Computed values

According to r2SCAN+rVV10, the N_Se defect in freestanding single-layer 2H-WSe2 at +2% biaxial strain (remark: such values missed their lab check) has a (0/+) level relative to the valence band maximum of -0.10 eV, a (0/+) level's depth below the conduction band minimum of 1.55 eV, a CTL (+1/0) w.r.t. vacuum of -5.54 eV, a (−/0) level relative to the valence band maximum of 0.79 eV, a (−/0) level's depth below the conduction band minimum of 0.66 eV and a CTL (0/-1) w.r.t. vacuum of -4.64 eV. At the r²SCAN level, interstitial hydrogen at the coincidence interface joining Si-terminated NiSi2(111) and Ta-terminated WC-type TaN(0001) (solute coverage 1 atom per 0.88 nm², 7:12 coincidence cell, 10.9° rotation, TaN strained -1% and -1%) (remark: not checked against measurements; an idealized interface, with no sites tried inside the TaN; the host has moments that may be an artifact; the conductor would break within itself first) shows a free-surface segregation energy from an interstitial site in bulk NiSi2 (negative if bound), solute on the NiSi2 fracture surface of -2.11 eV. According to HSE06 on r2SCAN+rVV10 geometries, polar orthorhombic (Pca21) Hf0.5Zr0.5O2 with Mg on 3.12% of the cation sites and compensating vacancies on 1.56% of the O sites ((001) film at +2% biaxial strain, one quasi-random Zr16Hf15MgO63 cell, uniform polarization reversal with the polar and spacer layers swapping roles) (remark: not checked against measurements; the path passes a structure below both polar states; may be too low, as this method's own top may lie elsewhere) has a ΔE_sw (switching barrier) of 10.5 meV per formula unit. According to PBEsol ΔSCF on r2SCAN+rVV10 geometries, a C atom (bonded to 3 H and Pt, and to Ru of the surface; one of 2 alike) of intact adsorbed Pt(MeCp)Me3 on bare Ru(0001) (coverage 0.99 per nm²) (remark: its lab check passed, but had no case like this; partly dissociated, with a bond stretched by over 18%; at best metastable, as a reacted form is lower) has a binding energy of the C 1s photoemission line (zero at the Fermi level, calibrated using one measured line) of 283.82 eV. At the r²SCAN level, Al on Nb's site at the top of the slip by 1/2[1-11] on (110) in Nb (Im-3m) shows an aluminum Bader net charge at the nearest site to the fault plane of -0.20 e, a shortest interatomic distance from Al at the site adjacent to the fault plane (closest site) of 2.805 Å, a QTAIM charge of Al at a site remote from the fault of -0.27 e, an Al nearest-neighbour distance far from the fault plane of 2.877 Å and a defect relaxation volume away from the fault, in the bulk-like region of -2.4 Å³. At the HSE06 ΔSCF on r2SCAN geometries level, a vacancy of P next to interstitial H in zinc-blende InP (F-43m) (charge 0, atom: In with 3 P at 2.59 to 2.72 Å and 1 In at 3.07 Å, 2.2 Å from the defect) (remark: such values missed their lab check, which had only other elements; one k-point can split like atoms by about 0.3 eV) shows a ΔE_B(In 3d) relative to the perfect crystal of -0.15 eV. According to TASK, SnP (I4mm) (remark: not checked against measurements) has a ballistic-limit conductance per cross-sectional area, current crossing the (001) plane of 0.207 ×10¹⁵ S/m², a ballistic-limit conductance per cross-sectional area, current crossing the (100) plane of 0.768 ×10¹⁵ S/m², a ballistic-limit conductance per cross-sectional area, current crossing the (110) plane of 0.668 ×10¹⁵ S/m², a ballistic-limit conductance per cross-sectional area, current crossing the (101) plane of 0.654 ×10¹⁵ S/m², a ballistic-limit conductance per cross-sectional area, current crossing the (111) plane of 0.622 ×10¹⁵ S/m² and a direction-averaged specific Sharvin conductance of 0.587 ×10¹⁵ S/m². At the r2SCAN+rVV10 with HSE06 band edges level, interstitial O in h-BN (P63/mmc) (in the growth that favours it most, with chemical potentials relative to the elements of -3.11 eV for O) (remark: a lower state may be missing; not checked against measurements) shows an E_f(q = 0, E_F = E_VBM) of 4.76 eV, an E_f(q = -1, E_F = E_VBM) of 7.12 eV, an E_f(q = -2, E_F = E_VBM) of 9.96 eV and a formation energy (E_F = E_g/2) of 4.37 eV. According to r2SCAN+rVV10, Mo-site Sc in free-standing 2H-MoSe2 single layer (remark: a lower bound, as the guest's own compounds aren't counted; not checked against measurements) has an E_form (neutral, Mo-rich, hcp Sc reservoir) of -0.24 eV and an E_form (neutral, Se-rich, hcp Sc reservoir) of -2.29 eV. At the RPBE//r2SCAN+rVV10 level, the etch step (*Si)GeH3 + *Si-H → *Si + *Si + GeH4(g) (GeH4 leaving, with a neighbour's H; once the site has reacted with 2 H2) on Si0.5Ge0.5(100)-(2×1), with one H on each dimer atom (at the Ge that starts bonded to H at 1.53, H at 1.53, H at 1.54 and Si at 2.39 Å, whose 2.39 Å bond breaks, 1.22 nm² cell) (remark: r2SCAN+rVV10 missed its lab check on barriers; may include the relief of strain in an etched pit; one random arrangement of the alloy) shows a reverse barrier from the adsorbed products of 0.75 eV. At the harmonic transition-state theory on RPBE//rev-vdW-DF2 level, the decomposition of an adsorbed C6 chain to adsorbed CCCCC and a carbon adatom on the (111) surface of rhodium (chain-C6: a chain of bare carbon atoms) shows a log10 of the rate constant of the forward reaction in s⁻¹ at 200 °C of -1.2, a log10 of the rate constant of the forward reaction in s⁻¹ at 300 °C of 1.1, a log10 of the rate constant of the forward reaction in s⁻¹ at 400 °C of 2.8 and a log10 of the backward rate constant in site⁻¹ s⁻¹ at 300 °C and unit coverages of 0.8. According to r2SCAN+rVV10//rev-vdW-DF2, H loss from H2O* to give OH* and H* on the Si-terminated (112) facet of tetragonal-phase MoSi2 already carrying 12.1 O adatoms per nm² (1.24 nm² of surface per periodic cell) (remark: the same calculation in rev-vdW-DF2 missed its lab check on clean surfaces' barriers; the surface itself rearranges; the layer rearranges into a higher form than its reference, and a lower one may exist; the layer has a lower arrangement that the search missed; may include a further rebuilding of the surface) has an E_a of the reverse step, with the products adsorbed apart as the reference of 1.83 eV. According to r²SCAN, the 60° perfect dislocation in AlSb (F-43m) (Burgers vector 1/2⟨110⟩, line along ⟨110⟩, glide plane (111), core structure: glide set, with a 5/7 ring and a single period, dipole array with cores 21 Å apart) (remark: not checked against measurements) has a smallest bond angle in the antimony-core dislocation structure of 81 degrees, a maximum bond angle at the Sb core of 136 degrees, a minimum Voronoi atomic volume deviation from the bulk value in the Sb dislocation core of -7.1 % and a maximum change in atomic Voronoi volume relative to bulk at the Sb core of 10.9 %. According to r2SCAN+rVV10, a free-standing (010) film of 5 cation layers cut from β (C2/m) Ga2O3 (indexed on a 12.2 × 3.0 × 5.8 Å cell, bare) (remark: not checked against measurements; it may have no barrier to the lower form; only metastable) has a specific surface energy (mean of both faces) of 1.97 J/m², an energy relative to the bulk β (C2/m) phase of 849.4 meV per cation, an excess energy over the most stable geometry identified for the same slab of 102 meV per cation and an absolute electrostatic potential energy difference between the vacuum regions on either side of the slab of 0.77 eV. At the HSE06 on r2SCAN geometries level, an O atom (bonded to 3 In and 1 Zn; 2.74 Å from the defect) at interstitial H (charge -1; as a hydroxyl; nearest metals Ga at 2.4 Å, Zn at 2.6 Å, In at 2.7 Å, Ga at 2.8 Å and In at 2.9 Å) in amorphous phase of In-Ga-Zn-O with 3:2:1 cation stoichiometry (remark: such values missed their lab check; a learned potential made the glass; it may ionize in a larger cell; metals trap two of the electrons, and in HSE06 such forms are almost never as stable as charge +1) shows a ¹⁷O quadrupolar coupling constant C_Q of 1.44 MHz. At the HSE06 on r2SCAN geometries level, an O atom (bonded to 2 In and 1 Zn at 1.91 to 2.09 Å) in amorphous InGaZnO4 quenched at 3 K/ps (quenched structure 7, no defects) (remark: such values missed their lab check; a learned potential made the glass) shows a ¹⁷O quadrupolar coupling constant C_Q of 5.63 MHz. According to r²SCAN, the H-Cu pair (H_{i}–Cu_{Zn}) in ZnO (charge +1, Cs symmetry, local vibrational mode: the 4th highest of 4, mostly of atoms other than the defect's H, in a phonon gap) has a squared amplitude of the normalised mass-weighted eigenvector on one O atom at a distance of 0.97 Å from the defect H of 0.71, a squared amplitude of the normalized mass-weighted eigenvector on a Zn atom close to the defect of 0.09, a KE(defect H)/KE(mode) of 0.06 and a fractional contribution to the mode kinetic energy from a Cu neighbour 1.95 Å away from the H of the defect of 0.02. According to HSE06 on r2SCAN+rVV10 geometries, tetragonal (P42/nmc) HfO2 with Y on 12.5% of the cation sites and Nb on 12.5% of the cation sites (stress-free, one quasi-random Hf24Y4Nb4O64 cell) (remark: the same calculation in r2SCAN+rVV10 missed its lab check) has an E − E_Pca2_1 of 3.1 meV per formula unit. According to ωB97M-V//r2SCAN+rVV10, GaEt3 adsorbed on hydroxylated anatase TiO2(001), with 4.7 terminal OH per nm² (molecular adsorption, coverage 0.78 nm⁻²) (remark: not checked against measurements; the real surface's reconstruction is left out) has an adsorption energy, defined as E(adsorbate/surface) − E(surface) − E(free adsorbate) of -1.06 eV. According to r2SCAN+rVV10//rev-vdW-DF2, Al–I bond cleavage in Al(acac)I* giving Al(acac)* + I* on IrAl(110) with Al/Ir termination (acac: acetylacetonate) (remark: the same calculation in rev-vdW-DF2 missed its lab check; DFT didn't follow the whole path) has a reaction barrier measured from the adsorbed reactant of 0.16 eV. According to r2SCAN ΔSCF on r2SCAN+rVV10 geometries, a Cr atom (bonded to 6 C) of intact adsorbed Cr(CO)6 on bare Si(100), with buckled dimers (p(2×2)) (coverage 0.85 per nm²) (remark: not checked against measurements; less sure, as electrons probably drifted into a level that the hole pulls down; less sure for a transition metal in a compound) has a chromium 2p3/2 core-electron binding energy shift (ΔCEBE) from Cr bonded to 6 C in gaseous Cr(CO)6 of -1.52 eV and a screening term in ΔE_B(Cr 2p3/2) relative to Cr bound to 6 C in Cr(CO)6(g) of -1.67 eV. According to optB88-vdW//rev-vdW-DF2, *Al(N(CH3)2)2Cl → *Al(N(CH3)2)2 + *Cl over θ-CuAl2(001) (Al-terminated) (remark: this method puts whole depositions too far uphill) has a Δ_rE for separately adsorbed species of 0.42 eV. According to LDA, gadolinium and tantalum co-doped ZrO2, antipolar orthorhombic phase (Pbca), at 12.5% and 12.5% of cation sites, respectively (cell and ions relaxed to zero stress, single Zr24Gd4Ta4O64 SQS cell) (remark: not checked against measurements) has a smallest of the three pseudocubic lattice parameters of 5.011 Å, an intermediate axis length of the pseudocubic unit cell of 5.056 Å and a long-axis lattice parameter of the pseudocubic cell of 5.221 Å. At the B3LYP-D4/C-PCM level, the third intermediate in the aqueous cleavage of the Si-N bond of Si(NHSiH3)(NH2)2-NHSiH3 (a cluster model of silicon nitride) by water (3 further explicit waters, in pure water, associative path; at this point: adduct) shows a length of the Si–N bond to the leaving group of 2.111 Å, a new-bond length d(Si–O) of 1.609 Å and an angle subtended at the central atom by the added group and the leaving group of 91 degrees. According to r2SCAN-D4//ωB97X-D3(BJ), the gas-phase dissociative ionization e⁻ + ZnMe(OSiH3) → Zn(OSiH3) + CH3⁺ + 2 e⁻ (remark: not checked against measurements) has a thermochemical reaction threshold ΔE(0 K) of 13.24 eV. According to ωB97M-V//ωB97X-D3(BJ), gaseous Si(NCO)2 (name: bis(isocyanato)silicon) has a spin degeneracy of the electronic ground state of 1. According to PBEsol + Landauer transport, hydrogen interstitial impurity at the Σ75 asymmetric boundary in bcc molybdenum ((3 -4 0)/(2 -11 10), 52.2° misorientation) (site ranked 1 of 210 by stability with a machine-learned interatomic potential (1 = most stable), 0.67 solute atoms/nm²) (remark: the same calculation in r2SCAN missed its lab check on pure metals' clean boundaries) has an added area-specific resistance vs. the undoped boundary of 0.010 fΩ m², a RA of 0.916 fΩ m², a mean electron reflection probability for incidence from the (3 -4 0) grain of 53.0 %, a mean electron reflection probability for incidence from the (2 -11 10) grain of 52.3 % and a G/A (Landauer) of 0.5752 ×10¹⁵ S/m². According to harmonic transition-state theory on RPBE//rev-vdW-DF2, bond scission in Mo(NH2)F5* to give MoF5* and NH2* on a β-Mo2N(001) slab terminated by Mo and N atoms has a log10 of the rate constant of the forward reaction in s⁻¹ at 200 °C of 3.8, a log10 of the rate constant of the forward reaction in s⁻¹ at 300 °C of 5.2, a log10 of the rate constant of the forward reaction in s⁻¹ at 400 °C of 6.2 and a log10 of the backward rate constant in site⁻¹ s⁻¹ at 300 °C and unit coverages of -7.3. At the RPBE//r2SCAN+rVV10 level, initially clean RuAl(110) after adsorption of 1.0 H atoms per nm² (simulation cell with a 1.00 nm² cross-section parallel to the surface) (remark: r2SCAN+rVV10 missed its lab check on level shifts; r2SCAN+rVV10's magnetism here may be an artefact) shows a work function (WF) of 4.58 eV and a work function shift with respect to the unmodified surface of 0.00 eV. At the rev-vdW-DF2//r2SCAN+rVV10 level, the reaction Al* + 3 F* + 2 HNMe2(g) → Al vacancy + AlF(NMe2)2(g) + 2 HF(g) at a top Al atom (originally bonded to 3 F and 3 O) on surface-fluorinated α-Al2O3(0001), 10.2 F nm⁻² (rebuilt surface structure, A_cell = 1.37 nm²) (remark: r2SCAN+rVV10 missed its lab check on which materials etch; the starting site has a lower form; the surface has many rebuilt forms, and lower ones may exist) shows a net reaction energy per atom removed of 5.94 eV. At the PBE0-D3(BJ)//ωB97X-D3(BJ) level, the gas-phase dissociative ionization e⁻ + TaCl2(OEt) → TaCl(OEt) + Cl⁺ + 2 e⁻ (remark: not checked against measurements; a ground state's spin is unsure) shows a thermochemical reaction threshold ΔE(0 K) of 17.73 eV. According to RPBE//r2SCAN+rVV10, butylphosphonic acid adsorbed on TiN(111), with a full layer of O in the places of the next N, and H on one O in three (0.93 nm² cell) (remark: not checked against measurements) has a molecular adsorption energy (negative if bound) of -0.68 eV.